First-principles data

* hexagonal Cu5 Mn1 O13 Rh6 (P-6m2, #187): r2SCAN+U (remark: the magnetic order is undecided) largest atomic moment 2.97 μB, magnetisation 0.00 T
* tetragonal Al2 Mo1 Ti5 (I4/mmm, #139): r2SCAN largest atomic moment 1.11 μB, magnetisation 0.27 T, size of the spin polarisation at Fermi level 23 %, lead of parallel spins over the best other order 49 meV per magnetic atom
* triclinic Al4 Fe2 Te12 Zn3 (P1, #1): r2SCAN+rVV10 largest atomic moment 3.43 μB, magnetisation 0.00 T, lead of parallel spins over the best other order -347 meV per magnetic atom
* orthorhombic Fe5 Ir7 (Cmmm, #65): r2SCAN largest atomic moment 3.06 μB, magnetisation 0.16 T, size of the spin polarisation at Fermi level 8 %, lead of parallel spins over the best other order -64 meV per magnetic atom
* monoclinic Ga2 Mn1 O6 Sr1 (C2/m, #12): r2SCAN+U largest atomic moment 2.68 μB, magnetisation 0.00 T, lead of parallel spins over the best other order -5.7 meV per magnetic atom
* monoclinic Mg1 Mo4 O8 (C2, #5): r2SCAN+U largest atomic moment 1.65 μB, magnetisation 0.00 T, lead of parallel spins over the best other order -112 meV per magnetic atom
* alpha-ferric oxide (R-3c, #167): r2SCAN largest atomic moment 3.70 μB, magnetisation 0.00 T, lead of parallel spins over the best other order -398 meV per magnetic atom [observed: ordered moment = 4.9 μB (α, for Fe, 4.2 K), saturation magnetisation = 0.00314 T (hematite (α), approximate, weak ferromagnetism)]
* orthorhombic La1 Nb1 Sn2 (Cmcm, #63): r2SCAN largest atomic moment 1.40 μB, magnetisation 0.00 T, size of the spin polarisation at Fermi level 0.00 %, lead of parallel spins over the best other order -47 meV per magnetic atom
* trigonal Nb1 S3 V1 (P-3, #147): r2SCAN+rVV10 largest atomic moment 1.77 μB, magnetisation 0.00 T, size of the spin polarisation at Fermi level 0.00 %, lead of parallel spins over the best other order -50 meV per magnetic atom
* Sr2CuNiCoFeN4 (P-1): r2SCAN largest atomic moment 2.01 μB, magnetisation 0.00 T, lead of parallel spins over the best other order -85 meV per magnetic atom
* rhombohedral Fe3 Ir2 Sb3 Ti4 (R3m, #160): r2SCAN (remark: the magnetic order is undecided) largest atomic moment 2.15 μB, magnetisation 0.19 T, size of the spin polarisation at Fermi level 20 %
* triclinic Ni2 Pt3 (P-1, #2): r2SCAN largest atomic moment 1.05 μB, magnetisation 0.49 T, size of the spin polarisation at Fermi level 58 %, lead of parallel spins over the best other order 33 meV per magnetic atom
* Co7Pt (Fm-3m): r2SCAN largest atomic moment 2.04 μB, magnetisation 1.74 T, size of the spin polarisation at Fermi level 68 %, lead of parallel spins over the best other order 128 meV per magnetic atom
* tetragonal Co2 Ni1 Pd1 (P4/mmm, #123): r2SCAN largest atomic moment 2.10 μB, magnetisation 1.23 T, size of the spin polarisation at Fermi level 55 %, lead of parallel spins over the best other order 125.8 meV per magnetic atom
* CuAl3O6 (R-3): r2SCAN largest atomic moment 0.90 μB, magnetisation 0.00 T, lead of parallel spins over the best other order -126 meV per magnetic atom
* monoclinic Al1 Fe3 Mn1 O24 Sc3 Y8 (Cc, #9): r2SCAN largest atomic moment 3.85 μB, magnetisation 0.00 T, lead of parallel spins over the best other order -141 meV per magnetic atom